* HfNAt in Pmmn: vdW-DF2 B0 36 GPa
* Co₂AlSi₂ in P-3m1: HSE06 calculated band gap 0.00 eV
* SnSi₆C₂Ge₅ in R3m, pressurized to 3 GPa: PET-OMAD-S (machine-learned potential) volume per atom 18.1 A^3/atom
* GeSi₅ in R32: GAM volume per atom 20.5 A^3/atom
* namansilite (NaMnSi₂O₆), spin-paired calculation: BLYP (remark: doubtful: it includes the strain energy of another functional's geometry) ΔE vs. FM start 1656 meV per Mn atom
* SiO₂ in C2: PBEsol min. Si–1NN distance 1.620 Å, largest Si–ligand distance in the first coordination shell 1.652 Å
* MnAl6 in Cmcm, -2.4% uniaxial strain along [010], other dimensions held: r2SCAN+rVV10 density of states N(E) averaged over approximately EF ± 0.4 eV 0.291 states/eV per atom, strain energy 6.453 meV/atom, uniaxial tensile stress (negative in compression) -5.898 GPa
* AlB₆N₇ in R3: SCAN calculated band gap 4.51 eV
* CuInI₄ in C2/m: r2SCAN+D3(BJ) a 13.87 Å, b-axis length 4.147 Å, length of lattice vector c 7.101 Å, ρ 5.666 g/cc, nearest-neighbor distance averaged over all atoms 2.867 Å, β angle of the conventional unit cell 99.98 degrees
* Sr₂CN₂H₂ in P-3m1: r²SCAN direction-averaged hole mass mh (harmonic mean) 1.336 m_0, Hill shear modulus 11.99 GPa, Young's modulus (Voigt–Reuss–Hill average) 33.27 GPa, elastic stiffness c11 78.51 GPa, elastic stiffness c12 27.58 GPa
* CaIrIn in Pnma: HSE06 E_f -0.47 eV per atom
* Ti₄CrN₅ in R-3m: PET-OMat-S (machine-learned potential) lowest ω_opt(Γ) (< 0 if imaginary) 116.5 cm⁻¹
* Ru₃PtPdNi₇ in Pmmm: SevenNet-l3i5 (machine-learned potential) Hill shear modulus 75.58 GPa, Young's modulus (Voigt–Reuss–Hill average) 204.6 GPa, polycrystalline Poisson's ratio ν (Hill average) 0.353, polycrystalline longitudinal elastic wave velocity vl 5.446 km s⁻¹, polycrystalline transverse sound velocity 2.594 km s⁻¹, Debye temperature from elastic constants 374.2 K
* C₆Cl₂Sb₂S₄ in P2₁/c: r2SCAN+D3(BJ) calculated band gap 0.00 eV
* CrAu7 in P4/mmm: PET-OMat-S (machine-learned potential) B0 120 GPa
* MgZnO₂ in C2/m, -1.5% (001) biaxial strain: PBEsol (remark: doubtful) direction-averaged hole mass mh (harmonic mean) 1.033 m_0
* HfCoAl₅ in P4/mmm: PET-OMat-S (machine-learned potential) Hill shear modulus 75.14 GPa, Young's modulus (Voigt–Reuss–Hill average) 184.2 GPa, elastic stiffness c11 217.1 GPa, elastic stiffness c12 52.28 GPa, elastic stiffness c13 59.73 GPa, elastic stiffness c33 230.6 GPa
* RbRhSe₂ in R-3m: LDA volume per atom 22.9 A^3/atom
* TiTaAl in P6₃/mmc: WC B0 156 GPa
* Ca4Zr3O10 in I4/mmm: SevenNet-0 (machine-learned potential) E_f -3.08 eV per atom
* Ni₂CuIn₅ in Imm2: r2SCAN+rVV10 volume per atom 19.3 A^3/atom
* ScRhPb in Pnma: r2SCAN+SOC volume per atom 20.3 A^3/atom
* C6H2B2Cl2O4 in P-1, at 2 GPa: PBEsol+D3(BJ) electron band mass 1.55 m_0
* ScAl2CNO in R-3m: TASK direction-averaged hole mass mh (harmonic mean) 0.436 m_0
* Ti₈Si₂C₃N in Cm, under +4.5% shear between [001] and [010]: HSEsol calculated band gap 0.00 eV
* NbIrNiAl in P4₂/mmc: SCAN calculated band gap 0.00 eV
* In₃GaN₂As₂ in Pmm2: OFR2 volume per atom 19.9 A^3/atom
* Pb2CdS2Se in Imm2, +0.75% shear strain between [001] and [100]: r²SCAN (remark: doubtful) electron band mass 0.19 m_0
* La2Pd2Cu in C2/m: r2SCAN+SOC density of states N(E) averaged over approximately EF ± 0.2 eV 0.641 states/eV per atom
* PbZnTe₂ in I-42d: evGW0@r2SCAN calculated band gap 1.30 eV
* V3RhPt4 in Amm2, at 12 GPa: r²SCAN volume per atom 13.6 A^3/atom
* ZrTi₄Co in P4/mmm: HSE06 volume per atom 17.0 A^3/atom